Calculated properties

1. trigonal PtCu2 intermetallic (P-3m1), (11-20) face, 4.0 Å slab: PBEsol work function 4.94 eV
2. monoclinic scandium indium aluminum nitride ScInAlN3 (C2/c), (010) face, 9.3 Å slab: r²SCAN surface energy 2.25 J/m2
3. cubic ZrMnZn4 intermetallic (F-43m), neutral Mn vacancy defect (Vac_Mn), 24 atoms per supercell: HSE12 (remark: doubtful) net spin moment of the cell 4.072 μB
4. tetragonal TaW7 intermetallic (P-4m2), neutral W vacancy defect (Vac_W) (site 1 of 3), W-rich limit, 32-atom supercell: PET-OMat-S (machine-learned potential) formation energy 3.67 eV
5. tetragonal cesium lithium cadmium telluride CsLiCdTe2 (I-4m2), (100) face, 9.2 Å slab: r²SCAN electron affinity 2.78 eV
6. Fe3GaSi2 (P6/mmm), Co substituting for Fe, 5.56% Co: PBEsol lattice constant a 4.891 Å, lattice constant c 3.768 Å, mean distance from the doped site to its 10 nearest neighbours 2.406 Å, change in volume per atom -0.214 %
7. Ni2Cu3AlIn4 (Cm): LDA (remark: doubtful: it includes the strain energy of another functional's geometry) energy of mixing from Ni2Cu3Al5 and Ni2Cu3In5 in the Cm structure 7.338 meV/atom
8. monoclinic TiMo6Co intermetallic (C2/m), neutral Ti-on-Mo antisite defect (Ti_Mo) (next to 3 Co, 10 Mo and 1 Ti), 24-atom host supercell, chemical potentials taken from the elemental phases: r2SCAN+rVV10 (remark: doubtful: it includes the strain energy of another functional's geometry) formation energy -0.77 eV